Simulation summary

Compound & Case & Method & Average distance between the defect H atom and 3 neighboring W atoms [Å] \\
\hline
2H-tungsten diselenide & molybdenum–hydrogen complex (Mo_W–H_i), 2H polytype, lattice fixed to experiment, defect charge +1, point group Cs & RPBE & 1.915 \\